DFT results

Calculations on Cs<sub>4</sub>AuCuAs<sub>2</sub> (C2/m) (+0.75% uniaxial deformation along [100]) with r2SCAN (remark: doubtful) yield a static dielectric constant ε<sub>0</sub> of 12.3. With PBEsol, we obtain for tetrarooseveltite (bismuth orthoarsenate) ((110) plane strained biaxially by -1%) a static dielectric constant ε<sub>0</sub> of 28.0. With r2SCAN, we obtain for MgZnSSe (P-4m2) ((001) biaxial strain, ε<sub>∥</sub> = +3%, ε<sub>⊥</sub> = 0) a static dielectric constant ε<sub>0</sub> of 8.6. Calculations on SrScAlTeSe3 (Aem2) with r2SCAN yield a static dielectric constant ε<sub>0</sub> of 11.5. With r2SCAN, we obtain for Ba<sub>2</sub>LuBiO<sub>6</sub> (R-3) a static dielectric constant ε<sub>0</sub> of 23.8. In experiments on Sr2P2O7 (α, Pnma), the static permittivity is 7.1 (ceramic, microwave frequency). With r²SCAN+D3(BJ), we obtain for distrontium diphosphate (C2/m) a static dielectric constant ε<sub>0</sub> of 8.4. With PBEsol, we obtain for Mg<sub>2</sub>ZnO<sub>3</sub> (Cc) ((001) plane strained biaxially by -1.2%) a static dielectric constant ε<sub>0</sub> of 6.8. With PBEsol, we obtain for LiZn<sub>2</sub>GaS<sub>4</sub> (I-42m) a static dielectric constant ε<sub>0</sub> of 8.4.